Computed values

| compound | case | theory | remark | result |
|---|---|---|---|---|
| amorphous Al2O3 surface with an OH density of 7.2 nm⁻² | reaction O-H* + WF6 → O-WF5* + HF at a full inhibitor layer of aniline (bound by aniline + OH* → C6H6N* + H2O; 4.5 per nm²), 1.11 nm² supercell, gas pressure 10 Pa | transition-state theory on HSE06-D3(BJ)//r2SCAN+rVV10 | not checked against measurements; a higher saddle may lie on the way; an unconfirmed saddle; one patch of a glass that a learned potential made; the slab has a lower form; with estimated vibrations | log10 of the net rate per site in s⁻¹, ignoring competing reactions (250 °C) -24.6; log10 of the net rate per site in s⁻¹, ignoring competing reactions (400 °C) -19.3; log10 of the net rate per site in s⁻¹, ignoring competing reactions (550 °C) -15.9 |
| amorphous Si3N4 surface with 4.3 NH2 nm⁻² and 4.3 NH nm⁻² | reaction N-H* + Ru(dmpd)2 → N-Ru(dmpd)* + Hdmpd (Ru(dmpd)2 = bis(2,4-dimethylpentadienyl)ruthenium) at a full inhibitor layer of acetic acid (bound by AcOH + NH2* → C2H3O2* + NH3; 4.3 per nm²), less one molecule per cell,, 1.16 nm² supercell, gas pressure 10 Pa | transition-state theory on optB88-vdW//r2SCAN+rVV10 | not checked against measurements; a spectator ligand has slipped on or left its metal; its edge-sharing tetrahedra may be unusually reactive; one patch of a glass that a learned potential made; the slab has a lower form; with estimated vibrations | log10 of the net rate per site in s⁻¹, ignoring competing reactions (150 °C) -24.6; log10 of the net rate per site in s⁻¹, ignoring competing reactions (250 °C) -20.3; log10 of the net rate per site in s⁻¹, ignoring competing reactions (350 °C) -17.4 |
| amorphous SiO2 surface with an OH density of 4.1 nm⁻² | reaction O-H* + WCl5 → O-WCl4* + HCl at a full inhibitor layer of acetic acid (bound by AcOH + OH* → C2H3O2* + H2O; 3.4 per nm²), 1.45 nm² supercell, gas pressure 10 Pa | transition-state theory on rev-vdW-DF2//r2SCAN+rVV10 | not checked against measurements; one patch of a glass that a learned potential made; the slab has a lower form; with estimated vibrations | log10 of the net rate per site in s⁻¹, ignoring competing reactions (250 °C) -15.4; log10 of the net rate per site in s⁻¹, ignoring competing reactions (400 °C) -12.0; log10 of the net rate per site in s⁻¹, ignoring competing reactions (550 °C) -9.9 |
| W(110) (clean surface) | reaction Zr(NMe2)4 → C8H23N4Zr* + H* (by C-H scission; Zr(NMe2)4 = tetrakis(dimethylamido)zirconium) at a full inhibitor layer of acetylacetone (enol) (bound by Hacac → C5H7O2* + ½ H2; 2.7 per nm²), less one molecule per cell,, 1.48 nm² supercell, gas pressure 10 Pa | transition-state theory on r2SCAN+rVV10 | not checked against measurements; assumes that the H is carried off; with estimated vibrations | log10 of the net rate per site in s⁻¹, ignoring competing reactions (150 °C) 1.7; log10 of the net rate per site in s⁻¹, ignoring competing reactions (250 °C) 0.0; log10 of the net rate per site in s⁻¹, ignoring competing reactions (350 °C) -1.1 |
| bare Ru(0001) | reaction Ta(NMe2)5 → Ta(NMe2)4* + NMe2* (Ta(NMe2)5 = pentakis(dimethylamido)tantalum) at a full inhibitor layer of acetylacetone (enol) (bound by Hacac → C5H7O2* + ½ H2; 2.5 per nm²), 1.57 nm² cell, gas at 10 Pa | transition-state theory on r2SCAN+rVV10 | not checked against measurements; from a constrained structure, not a true saddle; the final products' energy is unknown; the inhibitors move aside, over an unknown barrier; with estimated vibrations | log10 of the net rate per site in s⁻¹, ignoring competing reactions (150 °C) -27.2; log10 of the net rate per site in s⁻¹, ignoring competing reactions (250 °C) -23.3; log10 of the net rate per site in s⁻¹, ignoring competing reactions (350 °C) -20.6 |
| amorphous HfO2 surface with an OH density of 6.7 nm⁻² | reaction O-H* + Hf(MeCp)2Me2 → O-Hf(MeCp)Me2* + MeCpH (Hf(MeCp)2Me2 = dimethylbis(methylcyclopentadienyl)hafnium), 1.19 nm² supercell, gas pressure 10 Pa | transition-state theory on HSE06-D3(BJ)//r2SCAN+rVV10 | r2SCAN+rVV10 missed its lab check on sticking probabilities; a lower path may exist; crowded by its periodic images; one patch of a glass that a learned potential made; with estimated vibrations | log10 of the net rate per site in s⁻¹, ignoring competing reactions (150 °C) -6.0; log10 of the net rate per site in s⁻¹, ignoring competing reactions (250 °C) -2.6; log10 of the net rate per site in s⁻¹, ignoring competing reactions (350 °C) -1.5; log10 of the net rate per site in s⁻¹, ignoring competing reactions (450 °C) -1.6 |